Crystal & Space group & System & Method & Remark & Result \\
\hline
hexagonal WSi₂ & - & As on the W site (As_W), sublattice concentration 1/9 & HSE & - & calculated gap between filled and empty levels 0.000 eV \\
Ag₂FeGeSe₄ & #6 & Al on the Ge site (Al_Ge), sublattice concentration 1/4 & HSE & doubtful: the run may have ended in a false, metastable or unconverged electronic or spin state & calculated gap between filled and empty levels 0.000 eV; net spin moment of the cell 0.000 μB; largest spin moment on one atom 3.577 μB \\
Ag₂TlAlS₄ & #82 & Ge on the Al site (Ge_Al), sublattice concentration 1/4 & HSE & doubtful: a missing or small moment may come from starting with too little spin, or none & calculated gap between filled and empty levels 0.000 eV \\
Al₆Ge₅ & #167 & Mo on the Al site (Mo_Al), sublattice concentration 1/24 & HSE & - & calculated gap between filled and empty levels 0.000 eV \\